amorphous SiO2 film surface with an areal OH density of 4.1/nm², tetrakis(dimethylamido)hafnium adsorbed on a full inhibitor layer of butylphosphonic acid (bound by BuPO3H2 + OH* → PC4H10O3* + H2O; 3.4 per nm²), less one molecule per cell,, 1.45 nm² supercell; r2SCAN+rVV10 (remark: not checked against measurements; one patch of a glass that a learned potential made; the slab has a lower form); adsorption energy of the intact molecule, negative when bound -1.38 eV
amorphous TiO2 with 4.1 OH per nm², bis(cyclopentadienyl)dimethylhafnium adsorbed, 1.46 nm² cell; optB88-vdW//r2SCAN+rVV10 (remark: not checked against measurements; one patch of a glass that a learned potential made); adsorption energy of the intact molecule, negative when bound -1.25 eV
amorphous Si3N4 with 4.3 NH2 and 4.3 NH per nm², Mo(CO)6 adsorbed on a full inhibitor layer of butyltrihydroxysilane (bound by Si(nBu)(OH)3 + NH2* → SiC4H11O3* + NH3; 3.4 per nm²), less one molecule per cell,, 1.16 nm² cell; ωB97M-V//r2SCAN+rVV10 (remark: not checked against measurements; one patch of a glass that a learned potential made; the reference layer relaxed to a lower form; the slab has a lower form); adsorption energy of the intact molecule, negative when bound -0.88 eV
amorphous Al2O3 film surface with an areal OH density of 7.2/nm², bis(tert-butylimido)bis(dimethylamido)molybdenum adsorbed on a full inhibitor layer of bis(dimethylamino)dimethylsilane (bound by SiMe2(NMe2)2 + H* → SiC4H12N* + C2H7N; 1.8 per nm²), 1.11 nm² supercell; ωB97M-V//r2SCAN+rVV10 (remark: not checked against measurements; crowded by its periodic images; one patch of a glass that a learned potential made; the slab has a lower form); adsorption energy of the intact molecule, negative when bound -0.83 eV
TiN (100), bare, MoO2Br2 adsorbed on a full inhibitor layer of bis(dimethylamino)dimethylsilane (bound by SiMe2(NMe2)2 → SiC4H12N* + C2H6N*; 1.1 per nm²), less one molecule per cell,, 1.78 nm² supercell; rev-vdW-DF2//r2SCAN+rVV10 (remark: not checked against measurements; its electronic state is in doubt); adsorption energy of the intact molecule, negative when bound -4.35 eV
bare Ru(0001) slab, HfCl4 adsorbed on a full inhibitor layer of trichloro(propyl)silane (bound by Si(nPr)Cl3 → SiC3H7Cl* + 2 Cl*; 1.3 per nm²), less one molecule per cell,, 1.57 nm² supercell; optB88-vdW//r2SCAN+rVV10 (remark: not checked against measurements); adsorption energy of the intact molecule, negative when bound -2.51 eV
H-passivated Si(100)-2×1 with each dimer atom bonded to one H, tetrakis(dimethylamido)hafnium adsorbed on a full inhibitor layer of butylphosphonic acid (bound by BuPO3H2 + H* → PC4H10O3* + H2; 5.1 per nm²), 1.18 nm² supercell; optB88-vdW//r2SCAN+rVV10 (remark: not checked against measurements); adsorption energy of the intact molecule, negative when bound -0.98 eV
bare W(110), dicarbonyl(methylcyclopentadienyl)(nitrosyl)molybdenum adsorbed on a full inhibitor layer of acetic acid (bound by AcOH → C2H3O2* + ½ H2; 7.4 per nm²), 1.48 nm² cell; rev-vdW-DF2//r2SCAN+rVV10 (remark: not checked against measurements); adsorption energy of the intact molecule, negative when bound -0.43 eV
amorphous HfO2 film surface with an areal OH density of 6.7/nm², GeH4 adsorbed, 1.19 nm² supercell; HSE06-D3(BJ)//r2SCAN+rVV10 (remark: not checked against measurements; one patch of a glass that a learned potential made); adsorption energy of the intact molecule, negative when bound -0.52 eV
bare Mo(110) slab, MoCl5 adsorbed on a full inhibitor layer of phenol (bound by phenol → C6H5O* + ½ H2; 2.6 per nm²), less one molecule per cell,, 1.54 nm² supercell; rev-vdW-DF2//r2SCAN+rVV10 (remark: not checked against measurements); adsorption energy of the intact molecule, negative when bound -5.74 eV
bare Cu(111) slab, methoxo(methyl)bis(methylcyclopentadienyl)hafnium adsorbed on a full inhibitor layer of acetylacetone (enol) (bound by Hacac → C5H7O2* + ½ H2; 2.7 per nm²), 1.48 nm² supercell; r2SCAN+rVV10 (remark: not checked against measurements; the inhibitors move aside, over an unknown barrier); adsorption energy of the intact molecule, negative when bound -0.68 eV
clean (001) surface of C54-type TiSi2, tricarbonyl(trimethylenemethane)ruthenium adsorbed, 1.57 nm² supercell; rev-vdW-DF2//r2SCAN+rVV10 (remark: not checked against measurements; the slab has a lower form); adsorption energy of the intact molecule, negative when bound -2.72 eV
Si0.5Ge0.5(100)-(2×1) slab with one H adsorbed on each atom of the surface dimers, tetrakis(dimethylamido)hafnium adsorbed, 1.22 nm² supercell; rev-vdW-DF2//r2SCAN+rVV10 (remark: not checked against measurements; one random arrangement of the alloy); adsorption energy of the intact molecule, negative when bound -0.63 eV